With r²SCAN ΔSCF, we obtain for a Ga atom (neighbours O at 1.89, 1.91, 1.95, 1.95 and 1.99 Å; nearest metal In at 2.98 Å) in amorphous phase of In-Ga-Zn-O with 10:1:1 cation stoichiometry (defect-free, quenched sample 2) (remark: not checked against measurements; a learned potential made the glass) a core-electron binding energy shift ΔCEBE of Ga 2p from the Ga mean in the defect-free film of -0.01 eV.
With HSE06 on r²SCAN geometries, we obtain for an O atom (bonded to 3 In and 1 Ga; 3.43 Å from the defect) at interstitial H (charge +1; as a hydroxyl; nearest metals Ga at 2.4 Å, In at 2.6 Å, Ga at 2.9 Å, In at 3.0 Å and In at 3.2 Å) in amorphous In-Ga oxide (In:Ga = 1:1) (remark: such values missed their lab check; a learned potential made the glass) a ¹⁷O C_Q of 3.50 MHz.
Calculations on a Ga atom (neighbours O at 1.96, 2.02, 2.04, 2.06 and 2.23 Å; H at 1.61 Å; nearest metal Ga at 2.99 Å; 1.61 Å from the defect) at interstitial H (charge -1; as H on metal; nearest metals Ga at 1.6 Å, Ga at 2.6 Å, Ga at 3.1 Å, Ga at 3.2 Å and Ga at 3.3 Å) in indium gallium oxide (amorphous, 1 In per 5 Ga) with DFT (r2SCAN) (remark: such values missed their lab check; a learned potential made the glass; usually not the lowest form at this charge) yield a ⁷¹Ga quadrupolar coupling constant C_Q of -14.8 MHz and a quadrupolar asymmetry parameter η_Q of 0.26.
Calculations on the gas-phase dissociation SeCl(OEt)⁺ → SeCl⁺ + OEt with ωB97M-V//ωB97X-D3(BJ) (remark: not checked against measurements; a structure keeps a stray imaginary mode) yield an E_diss at 0 K of 3.02 eV.
With PBE0-D3(BJ)/SMD//B3LYP-D4, we obtain for aqueous-phase silicon–nitrogen bond hydrolysis assisted by H2SO4 in silicon nitride modeled as the Si(NH2)3-NHSiH3 cluster (3 further explicit waters, etchant at 1 mol/L, its parts already together, associative path) (remark: this method missed its lab check; in ωB97M-V/SMD it lies below a neighboring minimum, so is no barrier from that side) a Gibbs energy ΔG of transition state 2 (transfer of hydrogen) relative to the infinitely separated reactants at 25 °C of -69.2 kJ/mol and a ΔG‡ of TS5 measured from the separated reactants (H-transfer step, 25 °C) of -107.1 kJ/mol.
Calculations on the reaction N2* → 2 N* on Al/Ni-terminated NiAl(110) with harmonic transition-state theory on RPBE//rev-vdW-DF2 yield a log10(k_rev/s⁻¹) at 300 °C, per site at unit coverages of -7.8 and a log10 of the reactive sticking coefficient at 300 °C of -26.7.
Calculations on the dissociation of SiH2N(C(CH3)(NCH(CH3)2))(CH(CH3)2)* into iPr-amd* and SiH2* on Si-terminated CoSi2(111) (iPr-amd: N,N'-diisopropylacetamidinate) with optB88-vdW//rev-vdW-DF2 (remark: not checked against measurements) yield a reaction energy for separately adsorbed reactants and products of 0.18 eV.
Calculations on the reaction Mo(PhEt)2 → Mo(PhEt)* + PhEt (Mo(PhEt)2 = bis(ethylbenzene)molybdenum) on amorphous Al2O3 with 7.2 OH per nm² (2.22 nm² cell, gas at 10 Pa) with transition-state theory on optB88-vdW//r²SCAN+rVV10 (remark: r2SCAN+rVV10 missed its lab check on sticking probabilities; a lower path may exist; one patch of a glass that a learned potential made; other bonds change too; the saddle may be that of another motion; the slab has a lower form; with estimated vibrations) yield a common logarithm of the net per-site reaction rate in s⁻¹ at 150 °C, competition from other reactions ignored of -13.7, a common logarithm of the net per-site reaction rate in s⁻¹ at 250 °C, competition from other reactions ignored of -10.9, a common logarithm of the net per-site reaction rate in s⁻¹ at 350 °C, competition from other reactions ignored of -9.5 and a common logarithm of the net per-site reaction rate in s⁻¹ at 450 °C, competition from other reactions ignored of -8.4.
Calculations on titanium cluster containing 4 atoms, supported on molybdenum(110) (lowest flat-lying form) with r²SCAN+rVV10 yield a shortest Ti-Ti bond length in the cluster of 2.82 angstrom, a nearest-neighbour distance to surface Mo of 2.53 angstrom, a Q_Bader of the cluster of 2.44 e, a cluster-projected net spin moment, Hirshfeld scheme of 0.0 μ_B and a cluster adhesion energy referenced to the unrelaxed gas-phase cluster in its supported shape (positive means bound) of 15.20 eV.
With ωB97X-D3(BJ), we obtain for gaseous TeH⁺ (triplet, cation of: tellurium monohydride) a Te Hirshfeld charge of 0.90 e, a H Hirshfeld charge of 0.10 e, a net Hirshfeld spin population at the Te site of 1.98 and a net Hirshfeld spin population at the H site of 0.03.
With DFT (r2SCAN), we obtain for near-interface Zn_In after H addition in a stack of amorphous Al2O3 on (001)-oriented bixbyite In2O3 (3.9 Å into the bixbyite In2O3 from interface 1) (remark: one site in one model; one charge is only metastable; the same calculation in HSE06 missed its lab check) a charge-transition level (+2/0) above the valence band edge of bixbyite In2O3 of -0.28 eV.
Calculations on the gas-phase reaction MgCp(NHMe) → MgCp + NHMe with PBE0-D3(BJ) (remark: not checked against measurements) yield a BDE_298 of 287.5 kJ/mol and a reaction entropy at 298 K and 1 bar of 144 J/(mol K).
Calculations on an unsupported (011) nanosheet comprising 8 cationic layers of m-ZrO2 (P21/c) (with 1 HCl taken up on each face per 38 Å² cell) with r²SCAN+rVV10 (remark: the same calculation in HSE06 missed its lab check; sensitive to the arrangement of H; the k-mesh can miss a band edge) yield an ionization energy from the bulk VBM averaged over both surfaces of 8.00 eV.
With transition-state theory on optB88-vdW//r²SCAN+rVV10, we obtain for the reaction O-H* + RuCpEt(CO)2 → O-RuEt(CO)2* + CpH (RuCpEt(CO)2 = dicarbonyl(cyclopentadienyl)(ethyl)ruthenium) on methylated amorphous SiO2 with 2.8 Si-CH3/nm² and 1.4 OH/nm² (model of SiOCH) (1.45 nm² cell, gas at 10 Pa) (remark: not checked against measurements; one patch of a glass that a learned potential made; the slab may have a lower form) an Arrhenius activation energy of the gaseous product's desorption step, 250 °C of 0.96 eV and a log10 of the rate coefficient for desorption of the gaseous product in s⁻¹ at 250 °C of 8.3.
With RPBE, we obtain for a single Mo adatom on one layer of pseudomorphic W on Ta(110) (remark: not checked against measurements; the added element's arrangement is assumed) a hopping barrier along the easiest diffusion direction of 0.899 eV.
Calculations on the initial complex formed between Rh(CH2CHCH2)(CO) and Si2H6 in the gas phase before the oxidative-addition step that yields Rh(CH2CHCH2)(SiH3)2(CO) (singlet) with PBE0-D3(BJ)//ωB97X-D3(BJ) (remark: not checked against measurements) yield a H(298 K) − ΣH(free reactants, 298 K) of -150.3 kJ/mol.